Calculated properties

3C-carborundum, B atom occupying a C lattice site, 3C polytype, charge +1, spin 1, about C3v symmetry, nucleus: C with 4 Si at 1.86 to 1.89 Å, 3.17 Å from the atom with the most spin, mean of 3 alike by r²SCAN on HSE06 geometries (remark: the ground state is unsure) → site spin magnetisation (Voronoi-cell integration) 0.029 electrons
diamond cubic elemental silicon, Mn in an interstitial position, charge 0, spin 3/2, about C3v symmetry, nucleus: Si with 4 Si at 2.32 to 2.38 Å and 1 Mn at 2.48 Å, 2.48 Å from the atom with the most spin by DD-PBE0 on HSE06 geometries → site spin magnetisation (Voronoi-cell integration) 0.043 electrons
baddeleyite-type hafnium(IV) oxide, Ti atom occupying a Hf lattice site, charge -2, spin 1, about C1 symmetry, nucleus: Hf with 7 O at 2.06 to 2.25 Å, 4.02 Å from the atom with the most spin by PBEsol on HSE06 geometries → site spin magnetisation (Voronoi-cell integration) 0.008 electrons
hexagonal La2O3 in P-3m1, Al on La's site, charge +1, spin 1/2, about Cs symmetry, nucleus: La with 7 O at 2.34 to 2.80 Å, 2.8 Å from the atom with the most spin, mean of 2 alike by PBEsol on HSE06 geometries → site spin magnetisation (Voronoi-cell integration) -0.005 electrons
cubic diamond (carbon), N–vacancy complex (N$_{C}$–Va$_{C}$), charge -1, spin 1, about C3v symmetry, nucleus: C with 4 C at 1.53 to 1.55 Å, 2.44 Å from the atom with the most spin, mean of 3 alike by r²SCAN on HSE06 geometries → site spin magnetisation (Voronoi-cell integration) 0.028 electrons
HfSiO4 in I41/amd, P on Si's site, charge -2, spin 1/2, about C1 symmetry, nucleus: P with 3 O at 1.66 to 1.80 Å and 1 Si at 2.44 Å, part of the defect and with the most spin by PBEsol on HSE06 geometries (remark: this charge is never the stable one) → site spin magnetisation (Voronoi-cell integration) 0.462 electrons
zincblende SiGe, vacancy–vacancy complex (Va$_{Ge}$–Va$_{Si}$), an ordered alloy, charge +1, spin 1/2, about Cs symmetry, nucleus: Si with 4 Ge at 2.40 to 2.41 Å, 3.92 Å from the atom with the most spin by HSE → site spin magnetisation (Voronoi-cell integration) 0.035 electrons, atomic s spin population ρ$_{s}$ (PAW sphere) 0.003 electrons, site-projected net spin of p character (PAW sphere) 0.013 electrons, N$_{d}$↑ − N$_{d}$↓ in the atom's PAW sphere 0.001 electrons
α-quartz silicon(IV) oxide, Ge atom occupying a Si lattice site, charge -1, spin 1/2, about C1 symmetry, nucleus: Si with 4 O at 1.58 to 1.63 Å, 3.22 Å from the atom with the most spin by HSE (remark: a lower, rearranged state exists) → site spin magnetisation (Voronoi-cell integration) 0.005 electrons, atomic s spin population ρ$_{s}$ (PAW sphere) 0.003 electrons, site-projected net spin of p character (PAW sphere) 0.003 electrons